First-principles data

Mn in fcc Rh at the Σ = 11 symmetric tilt boundary, GB plane (113), rotation axis [1-10] (Γ = 1/0.84 atoms/nm²) was studied in DFT-r2SCAN (remark: not checked against measurements), where its solute segregation energy at the fracture surface, lowest-energy site of both surfaces, relative to a substitutional site in bulk Rh (negative means attraction to the surface) equals -0.36 eV.